| crystal | symmetry | case | functional | remark | result |
|---|---|---|---|---|---|
| IrO(CH2CHCH2)_ads on iridium (100) | - | - | rev-vdW-DF2 | - | net Bader charge of the adsorbate -0.44 e; adsorption-induced work function shift Δφ for a surface area of 1.19 nm² per adsorbate -0.64 eV; highest unscaled harmonic adsorbate frequency ω_max 3008 cm^-1 |
| 2H-MoSe2 (P63/mmc) with F on 2.08% of the Se sites (6.7×10²⁰ cm⁻³) | - | bulk layered crystal, periodic array of neutral dopants, at the undoped r2SCAN+rVV10 lattice, site symmetry m, no spin-orbit coupling | LAK on r2SCAN+rVV10 geometries | not checked against measurements | calculated forbidden energy gap of the dopant-free host 1.063 eV |
| GaN (gallium nitride) | - | S substitutional on N complexed with a Li substitutional on Ga (S_N–Li_Ga), charge 0, spin 1/2, about Cs symmetry, nucleus: Ga with 4 N at 1.93 to 1.94 Å, 1.94 Å from the atom with the most spin, mean of 2 alike | DD-PBE0 on HSE06 geometries | the isotropic part lacks core polarization | gallium-69 contact hyperfine constant -97.1 MHz; axial hyperfine coupling constant b of ⁶⁹Ga (with A∥ = a + 2b) 0.94 MHz |
| Ta2AlC | P63/mmc | Ir migration by the vacancy mechanism, on Al's site, paired with a vacancy of Al | DFT (r2SCAN) | not checked against measurements; activation energies built on it missed their lab check | migration energy in the (001) plane 0.94 eV; highest saddle-point energy for solute jumps, relative to the most stable solute–vacancy pair 0.94 eV |
| bixbyite-structure In2O3(111) fluorinated to 3.4 F per nm² | - | reaction In* + THF(g) → In(THF)* at a top In atom (originally bonded to 3 O and 3 F), surface unit cell of 1.78 nm² | ωB97M-V//r2SCAN+rVV10 | not checked against measurements; a state may be metastable | ligand-uptake reaction energy -0.73 eV |
| monoclinic ZrO2 | - | Os substitutional on Zr (Os_Zr), charge -1, spin 1/2, about C1 symmetry, nucleus: O with 3 Zr at 2.14 to 2.28 Å and 1 Os at 2.16 Å, 2.16 Å from the atom with the most spin | hybrid DFT (HSE06) | - | ¹⁷O principal hyperfine coupling constant (smallest in magnitude) -4.06 MHz; ¹⁷O principal hyperfine coupling constant (middle by magnitude) -5.31 MHz; ¹⁷O HFC principal value Aii (greatest in magnitude) -16.4 MHz; core-polarisation term of the isotropic ¹⁷O HFCC 1.81 MHz |
| in-plane Bi diffusion at the Rh(111)/TiN(111) coincidence interface (Ti-terminated TiN) | - | 16:13 heterointerface supercell, azimuthal angle 13.9°, misfit strain of -0.4% and -0.4% accommodated in TiN | DFT-PBEsol | the same calculation in r2SCAN missed its lab check; an idealized interface | E(substitutional Bi) − E(most stable Bi state there) 0.00 eV; excess energy of the Bi_Rh–V_Rh defect complex over the most favorable Bi state there 1.04 eV |
| amorphous multicomponent oxide with In, Ga and Zn cations in a mole ratio of 2:3:1 | - | Ga atom (bonded to 4 O at 1.80 to 1.92 Å) (the lower in coupling of 2 such), pristine structure from quench run 3 | HSE06 on r2SCAN geometries | such values missed their lab check; a learned potential made the glass | ⁷¹Ga quadrupolar coupling constant C_Q 19.7 MHz |
| Ru | P63/mmc | W-H pair (W on Ru's site and interstitial H), 96-site supercell | DFT (r2SCAN) | not checked against measurements | Eb of the most stable configuration found (Eb > 0 for attraction) 0.022 eV |
| ferroelectric orthorhombic HfO2 | - | Y substitutional on Hf complexed with an Y substitutional on Hf (Y_Hf–Y_Hf), charge -1, spin 1/2, about C1 symmetry, nucleus: Y with 8 O at 2.15 to 3.02 Å, part of the defect, 2.38 Å from the atom with the most spin | hybrid DFT (HSE06) | this charge is never the stable one; the electron may be partly the host's own; the isotropic part lacks core polarization | ⁸⁹Y hyperfine A-tensor eigenvalue of smallest magnitude 0.22 MHz; ⁸⁹Y hyperfine A-tensor eigenvalue of second-largest magnitude 1.80 MHz; largest-magnitude principal value of the ⁸⁹Y hyperfine tensor 1.91 MHz |
| amorphous In-Ga-Zn oxide (In:Ga:Zn = 1:4:1) | - | O atom (neighbours Ga at 1.85 Å (which has 4 O), Ga at 1.90 Å (5 O), In at 2.12 Å (6 O); 3.77 Å from the defect) at an O vacancy (charge +2; the missing O was bonded to 2 Ga and 1 Zn; nearest metals Zn at 2.0 Å, Ga at 2.4 Å, Ga at 3.0 Å, Zn at 3.5 Å and In at 3.6 Å) | DFT (r2SCAN) | such values missed their lab check; a learned potential made the glass | ¹⁷O quadrupolar coupling constant C_Q 4.99 MHz; quadrupolar asymmetry parameter ηQ 0.37 |
| HfZrO4 (hafnium zirconium oxide) | Pc | Y substitutional on Hf complexed with a Ta substitutional on Hf (Y_Hf–Ta_Hf), polar orthorhombic phase, Hf and Zr in alternate (001) planes, charge +1, spin 1/2, about C1 symmetry, nucleus: O with 2 Hf at 2.06 to 2.11 Å and 1 Zr at 2.18 Å, 2.71 Å from the atom with the most spin | hybrid DFT (HSE06) | a lower, rearranged state exists | a_iso(¹⁷O) -6.39 MHz; axial component of the ¹⁷O hyperfine tensor, (A∥ − A_iso)/2 -7.33 MHz; ¹⁷O nuclear quadrupole coupling e²Qq/h 0.93 MHz; electric field gradient asymmetry parameter 0.71; spin density integrated over the atom's Voronoi cell 0.041 electrons; site-projected net spin of s character (PAW sphere) 0.001 electrons |
| HfOF2 (amorphous) | - | reaction Hf* + 4 F* + 3 HI(g) → Hf vacancy + HfFI3(g) + 3 HF(g) at a top Hf atom (originally bonded to 6 F), surface unit cell of 1.39 nm² | ωB97M-V//r2SCAN+rVV10 | r2SCAN+rVV10 missed its lab check on which materials etch; one site of one small amorphous model | energy change of the overall reaction per etched atom 4.07 eV |
| 1T-HfS2 | - | B substitutional on S (B_S) | r2SCAN+rVV10 | - | Bader charge of the B atom in charge state +5 1.69 e; Bader charge of the B atom in charge state +3 0.87 e; Bader charge of the B atom in charge state +1 -0.16 e; Bader charge of the B atom in charge state -2 -1.29 e; Bader charge of the B atom in charge state -3 -1.42 e |
| the gas-phase ligand exchange WBr5 + SiH(CH3)3 → WHBr4 + SiBr(CH3)3 | - | - | transition-state theory with Eckart tunneling on PW6B95-D3(BJ)//ωB97X-D3(BJ) | not checked against measurements; strong spin-orbit coupling is left out | log10 rate constant (cm3 molecule-1 s-1, 100 °C, high-P limit) -17.8; log10 rate constant (cm3 molecule-1 s-1, 200 °C, high-P limit) -17.3; log10 rate constant (cm3 molecule-1 s-1, 300 °C, high-P limit) -17.0; log10 rate constant (cm3 molecule-1 s-1, 400 °C, high-P limit) -16.8 |
| ZnTe (F-43m) with Br on 1.56% of the Te sites (2.8×10²⁰ cm⁻³) | - | periodic array of neutral dopants, at the undoped r2SCAN+rVV10 lattice, no spin-orbit coupling | DFT (r2SCAN) | not checked against measurements | number of free electrons per dopant atom 1 |
| zinc-blende SiGe | F-43m | B on Ge's site next to P on Ge's site, an ordered alloy, charge 0, Cs symmetry, local vibrational mode: the highest of 10 | RPBE at r2SCAN's lattice | - | harmonic wavenumber for a supercell of 64 lattice sites with single-k-point sampling 627 cm^-1 |
| Sr/W co-substituted Pca2₁ ZrO2 (Sr on 6.25% of cation sites, W on 6.25% of cation sites) | - | mechanically free, single SQS configuration Zr28Sr2W2O64, uniform polarization flip, spacer layers turn polar and polar layers turn into spacers | r2SCAN+rVV10 | not checked against measurements | energy barrier to polarisation reversal, ΔEb 19.6 meV per formula unit; energy of the switched state relative to the initial state, with the dopant sites unchanged -6.4 meV per formula unit; Ps = ΔP/2 along the c axis 52.0 μC/cm2 |
| a-GaZnO (Ga:Zn = 1:2) | - | O atom (bonded to 4 Zn; 2.56 Å from the defect) at an O vacancy holding two H (charge +2; as one H on metal and a hydroxyl; the missing O was bonded to 4 Zn; nearest metals Zn at 1.8 Å, Zn at 1.9 Å, Zn at 2.1 Å, Zn at 2.4 Å and Zn at 3.4 Å) | LAK on r2SCAN geometries | such values missed their lab check; a learned potential made the glass; the sign means little, as η is near 1 | ¹⁷O quadrupolar coupling constant C_Q 1.92 MHz |
| (111) CdF2 | - | ligand transfer F* + TiCl4 → Cl* + TiFCl3, which hands Cl to a top Cd atom (originally bonded to 7 F), surface unit cell of 1.50 nm² | HSE06-D3(BJ)//r2SCAN+rVV10 | not checked against measurements | relative energy of the most stable bound configuration found, referenced to the separated reactants -2.39 eV; reaction energy from the most stable bound state found to the separated products 1.34 eV |
| O-deficient site (V_O) with added F close to the a-Al2O3/a-SiO2 interface | - | 5.2 Å deep in a-Al2O3, measured from interface 1 | HISS | one site in one model; a nearby site is lower; a lower state of another sort isn't counted; includes a wider rearrangement of the stack; a lower structure may be missing; not checked against measurements | F binding energy with EF at the valence band edge of a-Al2O3 (free-atom reference, positive = bound) 2.58 eV; dissociation energy for release of a free F atom, EF at midgap of a-Al2O3 5.83 eV |
| SiH2I adsorbed on Si-terminated IrSi(011) (axes b < a < c) precovered with 19.1 Ir per nm² | - | 1.57 nm² cell | rev-vdW-DF2 | the surface itself rearranges; an adsorbed state may be short-lived | net Bader charge of the adsorbate 0.74 e; work-function difference between the surface with and without the adsorbate -0.40 eV; highest unscaled harmonic adsorbate frequency ω_max 2142 cm^-1 |
| interstitial H near the a-HfO2/a-SiO2 interface | - | within amorphous SiO2, 3.4 Å off interface 1, attached to 1 O in charge state q = +1, to 1 Si in charge state q = -1 | DFT (r2SCAN) | one site in one model; the same calculation in HSE06 missed its lab check | Et − Ev (+1/-1), a-HfO2 2.82 eV |
| clean a-Al2O3 slab | - | surface O atom (bonded to 2 Al, and to B of the adsorbate; 0.3 Å below the adsorbate-free surface's top heavy atom) beside intact adsorbed BCl3, coverage 0.90 × 10¹⁴ cm⁻² | r2SCAN on r2SCAN+rVV10 geometries | one small patch, and a learned potential made the glass; at best metastable, as a reacted form is lower; a bond of the surface opens | ground-state QTAIM charge of O -1.66 e; q_Bader(O) with the core hole (hole charge included) -0.97 e |
| CH2CHCCH* → CHCHCCH* + H* on the Mo/Si-terminated (110) surface of tetragonal MoSi2 | - | - | rev-vdW-DF2 | this method missed its lab check | activation energy from the adsorbed reactant 0.62 eV; transition-state energy referenced to the vapor-phase reactant -2.80 eV |
| InP (indium phosphide) | - | P-on-In antisite (P_In), charge +1, spin 1/2, about C3v symmetry, nucleus: In with 4 P at 2.54 to 2.65 Å, 4.8 Å from the atom with the most spin, mean of 6 alike | PBEsol on HSE06 geometries | its structure isn't quite that of the measured centre; the isotropic part lacks core polarization | isotropic part of the ¹¹⁵In hyperfine interaction -8.89 MHz; anisotropic ¹¹⁵In hyperfine interaction constant b (A∥ = a + 2b) -0.72 MHz |
| Cr adatom on Al(100) | - | - | transition-state theory on r2SCAN+rVV10 | this method missed its lab check on barriers; the prefactor is assumed, and may be tenfold off | per-path rate constant for adatom exchange with a surface atom at 25 °C 200000 s⁻¹; per-path rate constant for adatom exchange with a surface atom at 100 °C 6e+06 s⁻¹; per-path rate constant for adatom exchange with a surface atom at 250 °C 2.9e+08 s⁻¹; per-path rate constant for adatom exchange with a surface atom at 400 °C 2.5e+09 s⁻¹ |
| the reaction SiH3N(CH3)2* → N(CH3)2* + SiH3* on Ni/Si-terminated NiSi(111) precovered with 1.7 CH2CHCH2 per nm² | - | 1.16 nm² cell | harmonic transition-state theory on RPBE//rev-vdW-DF2 | an adsorbed state may be short-lived; may be too fast, as any rise to the separated fragments isn't counted; the reactant is unbound in this method, so this means little | log10 of the forward rate constant in s⁻¹ at 200 °C 11.4; log10 of the forward rate constant in s⁻¹ at 300 °C 11.7; log10 of the forward rate constant in s⁻¹ at 400 °C 11.9 |
| monoclinic InGaZnO4 (indium gallium zinc oxide) | P2/m | N substitutional on O complexed with a N substitutional on O (N_O–N_O), Ga and Zn ordered in rows, charge -1, spin 1/2, on the O site with 2 Ga and 2 Zn at a mean 2.03 Å and the O site with 2 Ga and 2 Zn at a mean 2.03 Å, about C1 symmetry, nucleus: O with 1 Ga at 1.84 Å and 2 Zn at 1.92 to 2.02 Å, 2.83 Å from the atom with the most spin | DD-PBE0 on HSE06 geometries | the sign means little, as η is near 1 | ¹⁷O nuclear quadrupole coupling e²Qq/h 3.77 MHz |
| argutite (GeO2) | - | Y substitutional on Ge (Y_Ge), charge 0, spin 1/2, about Cs symmetry, nucleus: Ge with 6 O at 1.79 to 1.93 Å, 1.93 Å from the atom with the most spin | hybrid DFT (HSE06) | the isotropic part lacks core polarization | isotropic ⁷³Ge hyperfine constant 7.21 MHz; anisotropic ⁷³Ge hyperfine coupling constant b (A∥ = a + 2b) 0.22 MHz |
| amorphous multicomponent oxide with In, Ga and Zn cations in a mole ratio of 1:2:1 | - | O atom (bonded to 1 In and 2 Ga; 3.48 Å from the defect) at an O vacancy holding one H (charge -1; as H on metal; the missing O was bonded to 2 In and 1 Ga; nearest metals Zn at 1.6 Å, Ga at 1.7 Å, In at 2.3 Å, In at 2.5 Å and In at 3.7 Å) | LAK on r2SCAN geometries | such values missed their lab check; a learned potential made the glass; metals trap two of the electrons, and in HSE06 such forms are almost never as stable as charge +1 | ¹⁷O quadrupolar coupling constant C_Q 4.56 MHz |
| gas-phase oxidative addition of CH4 to RhCl3 to form RhH(CH3)Cl3 | - | - | ωB97M-V//ωB97X-D3(BJ) | - | triplet-path quantum tunneling correction factor (Eckart method, highest TS, T = 100 °C) 1; triplet-path quantum tunneling correction factor (Eckart method, highest TS, T = 200 °C) 1; triplet-path quantum tunneling correction factor (Eckart method, highest TS, T = 300 °C) 1; triplet-path quantum tunneling correction factor (Eckart method, highest TS, T = 400 °C) 1 |